Calculated properties

Crystal  Space group  System  Method  Result  observed
ordered NaAlS$_{0.5}$Te$_{0.5}$Se  C2, no. 5  -  PET-MAD-S 1.6 (machine-learned potential)  isotropic shear modulus μ (Hill approximation) 10.17 GPa; Young's modulus (Voigt–Reuss–Hill average) 27.40 GPa; polycrystalline Poisson's ratio ν (Hill average) 0.347; longitudinal sound velocity v$_l$ (polycrystalline) 3.672 km/s; isotropic aggregate V$_S$ 1.777 km/s; elastic Debye temperature θ$_D$ 198.4 K  -
CuAu-type CuInSe$_2$  -  -  HSE06  theoretical lowest direct band-gap energy E$_{dir}$ 0.682 eV  CuInSe2 (I-42d): band gap = 1.0 eV
ordered Sn$_{0.1}$Ge$_{0.3}$Si$_{0.6}$  Imm2, no. 44  -1.5% (100) biaxial strain  BEEF-vdW  mean atomic volume 22.2 Å³/atom  -
YAu$_5$As  P4/mmm, no. 123  -  r2SCAN  ρ 13.50 g/cm³; mean nearest-neighbour (NN) spacing 2.819 angstrom; length of lattice vector a 4.329 angstrom; cell length c 7.538 angstrom; average first-shell bond length around the Au site 2.911 angstrom  -